AuGa5Te8 (P-42m) by PBEsol+D3(BJ) (remark: doubtful: it includes the strain energy of another functional's geometry) → formation energy -0.18 eV/atom
AlLaSn (P63/mmc) by HSE → formation energy -0.71 eV/atom
cubic GaMn₂Ge (Fm-3m) by HSE → formation energy 0.04 eV/atom
Hg3TeS2 (C2) by PET-OMat-S (machine-learned potential) → formation energy -0.11 eV/atom
rhombohedral ScLaO₂ (R-3m) by SevenNet-l3i5 (machine-learned potential) → formation energy -2.86 eV/atom
rhombohedral Bi₂Ba₃Se₆ (R-3m) by rVV10 → formation energy -1.28 eV/atom
tetragonal B₇N₅Sb₂ (I-4m2) by GGA-PBEsol → formation energy -0.24 eV/atom
monoclinic GaNaSTe (Cc) by WC → formation energy -0.78 eV/atom
orthorhombic AuRb₄Br₃ (Cmmm) by BEEF-vdW → formation energy -1.59 eV/atom
B2AsP (Cm) by RPA@r²SCAN → formation energy -0.31 eV/atom
ZrIr2In (Fm-3m) by r²SCAN+rVV10 → formation energy -0.66 eV/atom
monoclinic TiZnF₆ (C2/m) by mBEEF → formation energy -3.24 eV/atom
tetragonal Pt₂YCa (P4/mmm) by rSCAN (remark: doubtful: it includes the strain energy of another functional's geometry) → formation energy -1.15 eV/atom
tetragonal RuGe₂ (I4/mcm) by GGA-PBEsol → formation energy -0.20 eV/atom
Mg2CdN2 (I4/mmm) by GGA-PBEsol → formation energy -0.37 eV/atom
orthorhombic Rh₂TaB₄ (Immm) by GGA-PBEsol → formation energy -0.58 eV/atom
tetragonal ordered SnS₀.₄Se₀.₆ (I4/mmm) by vdW-DF2 → formation energy -0.52 eV/atom
tetragonal Al₂MgGeN₄ (I-42m) by GGA-PBEsol → formation energy -1.08 eV/atom
La2Lu3ZrGa4 (C222) by r²SCAN → formation energy -0.50 eV/atom
monoclinic Si₂C₃ (C2/m) by GGA-PBEsol → formation energy 0.59 eV/atom
tetragonal ordered RbMgP₀.₅As₀.₅ (P4mm) by PET-OMAD-S (machine-learned potential) → formation energy -0.65 eV/atom
CdHg2ZnS4 (P3m1) by r²SCAN → formation energy -0.54 eV/atom
tetragonal SnHfO₄ (P-42₁m) by mBEEF (remark: doubtful: it includes the strain energy of another functional's geometry) → formation energy -2.82 eV/atom
trigonal Ga₂CuPt₂ (P-3m1) by HSE → formation energy -0.59 eV/atom